Compound, Space group, Case, Functional, Remark, Result
NiPtO3, "R-3, No. 148", "F_O, substituted fraction x = 1/24", PBEsol, not the ground state; doubtful, calculated occupied-unoccupied gap 0.042 eV
Y5PdCu4, P4/mmm, "(110) surface, 4.9 Å film", HSE06, -, E_vac − EF 3.13 eV
pyrite-type SnO2, -, "Na_Sn, substituted fraction x = 1/8", SCAN+rVV10, -, substitutional energy 7.02 eV
K3ReH6, "Fm-3m, No. 225", "Sr_K (6-fold site), substituted fraction x = 1/12", r2SCAN, -, unit-cell edge length a 8.464 angstrom; mean dopant-site bond length (CN = 6) 2.442 angstrom; relative change in volume per atom -2.357 %
Au4In3Sb3, "P3m1, No. 156", -, vdW-DF-cx, -, electronic density of states near the Fermi level (within about 0.4 eV) 0.401 states/eV per atom
Pd2In3, P-3m1, "Ti substituting for In (11-fold site), 16.7% Ti", WC, -, electronic density of states near the Fermi level (within about 0.4 eV) 0.447 states/eV per atom
Ni2AuGa, -, "(100) slab, film thickness ~9 Å, plane indexed on the ordered lattice, Pt replacing the outermost Ni atoms", HSE06, -, calculated energy band gap 0.00 eV
BaCaMgZn, "F-43m, No. 216", "C_i^{0}, supercell of 32 atoms", MGGAC, -, electronic density of states near the Fermi level (within about 0.4 eV) 0.757 states/eV per atom
UIr2Ge2, "I4/mmm, No. 139", "Ru_Ir, substituted fraction x = 1/10", LDA, not the ground state, electronic density of states near the Fermi level (within about 0.4 eV) 1.636 states/eV per atom; spin polarization P close to the Fermi level 63.88 %; total magnetization of the cell 10.45 μB; maximum local spin moment 1.874 μB
Hf4TiS4Se6, "P3m1, No. 156", "Se_i^{0}, relative to the pure elements, supercell of 45 atoms", r2SCAN+rVV10+SOC, doubtful: it includes the strain energy of another functional's geometry, formation enthalpy 1.91 eV
Fr2AgGaF6, Fm-3m, "neutral F vacancy, 30-atom cell", r2SCAN, -, average nearest-neighbor outward relaxation at the defect site 0.096 angstrom; largest displacement of a host atom 0.642 angstrom
zinc-blende CdSe, -, "Zr_Cd, substituted fraction x = 1/16", r2SCAN, -, unit-cell edge length a 6.149 angstrom; mean dopant-site bond length (CN = 4) 2.659 angstrom; relative change in volume per atom 0.780 %
Ir3CoSi2, "Pmc2_1, No. 26", "(110) facet, film thickness 10.4 Å", HSE06, doubtful, E_vac − EF 4.99 eV
NbRh, "P4/mmm, No. 123", "W_Nb, 12.5% W-doped", HSE06, -, electronic density of states near the Fermi level (within about 0.4 eV) 0.579 states/eV per atom
Ca2RuPt3Si4, "P-4m2, No. 115", "Ru_Pt^{0} (5-fold site), relative to the pure elements, supercell of 30 atoms", PET-OMAD-S (machine-learned potential), -, formation enthalpy 1.07 eV
V3AgS6, "R-3, No. 148", "(11-20) facet, film thickness 5.5 Å", r2SCAN, doubtful: the reference from which the result counts may be unsound, γ_surf 0.34 J/m2